First-principles data

compound, symmetry, method, result
Hf3NbCN2, #44, SOGGA11, density of states within about 0.2 eV of the Fermi energy 0.423 states/eV per atom
Ga3Al2N4As, #8, GAM, density of states within about 0.2 eV of the Fermi energy 0.040 states/eV per atom
Ga5NAs4, #44, DFT (LDA), density of states within about 0.2 eV of the Fermi energy 0.021 states/eV per atom
Nb2CrRh, #123, DFT-r2SCAN, density of states within about 0.2 eV of the Fermi energy 0.717 states/eV per atom; average vF 3.859 10⁵ m/s